DFT results

1. low-density amorphous InGaZnO<sub>4</sub> (4.75 g/cm³), In atom (bonded to 4 O; 3.24 Å from the defect) at interstitial H (charge -1; as H on metal; nearest metals Zn at 1.6 Å, In at 2.1 Å, Zn at 2.1 Å, Ga at 3.0 Å and In at 3.2 Å): DFT-r2SCAN (remark: not checked against measurements; a learned potential made the glass; usually not the lowest form at this charge; without the cell's charged background, about 0.2 eV higher per unit of positive charge; with the core hole its sign may differ) initial-state In 1s binding-energy shift (relative to its element's mean in the defect-free film) 0.24 eV, initial-state In 1s binding-energy shift (relative to the same atom without the defect) -0.24 eV